Calculated properties

When Cd-site Ru (Ru_Cd) in ordered Mg0.75Cd0.25Te in P-43m (an ordered alloy) is calculated with DD-RSH-CAM, the zero phonon line (hole capture at charge -1) is 2.11 eV, the relaxation energy (hole capture at charge -1) is 0.17 eV, the emission peak if radiative (hole capture at charge -1) is 1.94 eV and the emission width at 300 K (hole capture at charge -1) is 0.22 eV.

When Mo-site Mg (Mg_Mo) in 2H-molybdenum ditelluride in P6_3/mmc is calculated with r2SCAN+rVV10 with HSE06 band edges, the zero phonon line (electron capture at charge 0) is 0.82 eV, the relaxation energy (electron capture at charge 0) is 0.09 eV, the mean phonon energy (electron capture at charge 0) is 16 meV, the lower bound on the Huang Rhys factor (electron capture at charge 0) is 5.6, the classical barrier to nonradiative capture (electron capture at charge 0) is 1.51 eV and the emission width at 300 K (electron capture at charge 0) is 0.16 eV.

When Pt on Si's site in HfSiO4 in I41/amd is calculated with DD-RSH-CAM, the zero phonon line (electron capture at charge 0) is 4.84 eV, the relaxation energy (electron capture at charge 0) is 1.71 eV, the mean phonon energy (electron capture at charge 0) is 75 meV, the lower bound on the Huang Rhys factor (electron capture at charge 0) is 22.9, the classical barrier to nonradiative capture (electron capture at charge 0) is 1.43 eV and the emission peak if radiative (electron capture at charge 0) is 3.13 eV.

We ran r2SCAN+rVV10 with HSE06 band edges on a P interstitial defect (P_i) in rhombohedral bismuth(III) selenide in R-3m (remark: a lower state may be missing; an unsure finite-size correction; this method missed its lab check on levels) and found that its zero phonon line (electron capture at charge +5) is 0.51 eV.

We ran HSE06 on Cd-site Zr (Zr_Cd) in zincblende cadmium telluride and found that its zero phonon line (hole capture at charge +1) is 0.80 eV, its relaxation energy (hole capture at charge +1) is 0.27 eV, its mean phonon energy (hole capture at charge +1) is 17 meV, its lower bound on the Huang Rhys factor (hole capture at charge +1) is 15.9, its classical barrier to nonradiative capture (hole capture at charge +1) is 0.26 eV and its emission peak if radiative (hole capture at charge +1) is 0.53 eV.

We ran r2SCAN with HSE06 band edges on Al-site Pt (Pt_Al) in ordered In0.25Al0.75P in P-43m (an ordered alloy) and found that its zero phonon line (hole capture at charge -1) is 1.36 eV, its relaxation energy (hole capture at charge -1) is 0.18 eV, its mean phonon energy (hole capture at charge -1) is 33 meV, its lower bound on the Huang Rhys factor (hole capture at charge -1) is 5.4, its classical barrier to nonradiative capture (hole capture at charge -1) is 1.94 eV and its emission width at 300 K (hole capture at charge -1) is 0.24 eV.

When P on Zn's site in MgZn7Se8 in F-43m (an ordered alloy, on the 24g site with 4 Se neighbours at a mean 2.46 Å) is calculated with HSE06, the zero phonon line (hole capture at charge 0) is 1.68 eV, the relaxation energy (hole capture at charge 0) is 0.95 eV, the mean phonon energy (hole capture at charge 0) is 13 meV, the lower bound on the Huang Rhys factor (hole capture at charge 0) is 72.7, the classical barrier to nonradiative capture (hole capture at charge 0) is 0.14 eV and the emission peak if radiative (hole capture at charge 0) is 0.73 eV.

When Zn-site As (As_Zn) in ordered ZnSe0.25S0.75 in P-43m (an ordered alloy) is calculated with r2SCAN with HSE06 band edges, the zero phonon line (hole capture at charge 0) is 1.84 eV, the relaxation energy (hole capture at charge 0) is 0.71 eV, the mean phonon energy (hole capture at charge 0) is 17 meV, the lower bound on the Huang Rhys factor (hole capture at charge 0) is 41.2, the classical barrier to nonradiative capture (hole capture at charge 0) is 0.45 eV and the emission width at 300 K (hole capture at charge 0) is 0.46 eV.

When Mg-site In (In_Mg) in ordered Mg0.5Zn0.5O in Pmc2_1 (an ordered alloy) is calculated with DD-RSH-CAM (remark: a lower state may be missing; this method missed its lab check on levels), the zero phonon line (hole capture at charge 0) is 5.33 eV, the relaxation energy (hole capture at charge 0) is 0.45 eV, the mean phonon energy (hole capture at charge 0) is 71 meV, the lower bound on the Huang Rhys factor (hole capture at charge 0) is 6.3, the classical barrier to nonradiative capture (hole capture at charge 0) is 13.32 eV and the emission peak if radiative (hole capture at charge 0) is 4.88 eV.

When a Mo interstitial defect (Mo_i) in zircon (ZrSiO4) is calculated with DD-RSH-CAM (remark: a lower state may be missing; this method missed its lab check on levels), the zero phonon line (hole capture at charge +2) is 4.05 eV, the relaxation energy (hole capture at charge +2) is 1.08 eV, the mean phonon energy (hole capture at charge +2) is 78 meV, the lower bound on the Huang Rhys factor (hole capture at charge +2) is 14.0, the classical barrier to nonradiative capture (hole capture at charge +2) is 2.03 eV and the emission peak if radiative (hole capture at charge +2) is 2.97 eV.

We ran r2SCAN with HSE06 band edges on a Mo interstitial defect (Mo_i) in argutite (germania) (remark: a lower state may be missing; an unsure finite-size correction) and found that its zero phonon line (hole capture at charge +2) is 2.07 eV, its relaxation energy (hole capture at charge +2) is 0.89 eV, its mean phonon energy (hole capture at charge +2) is 75 meV, its lower bound on the Huang Rhys factor (hole capture at charge +2) is 11.9, its classical barrier to nonradiative capture (hole capture at charge +2) is 0.39 eV and its emission width at 300 K (hole capture at charge +2) is 0.64 eV.

We ran r2SCAN with HSE06 band edges on a Co interstitial defect (Co_i) in LiNbO3-type lithium tantalate (remark: a lower state may be missing) and found that its zero phonon line (hole capture at charge +1) is 3.49 eV, its relaxation energy (hole capture at charge +1) is 1.00 eV, its mean phonon energy (hole capture at charge +1) is 64 meV, its lower bound on the Huang Rhys factor (hole capture at charge +1) is 15.6, its classical barrier to nonradiative capture (hole capture at charge +1) is 1.56 eV and its emission width at 300 K (hole capture at charge +1) is 0.65 eV.